Formula  System  Method  Longest Ru-C bond length within the adsorbate [Å]  Longest C-C bond length within the adsorbate [Å]  Longest C-O bond length within the adsorbate [Å]
Ru(dmbd)(CO)2 adsorbed on Al/Ru-terminated RuAl(110)  dmbd: 2,3-dimethylbutadiene  rev-vdW-DF2  2.24  1.50  1.25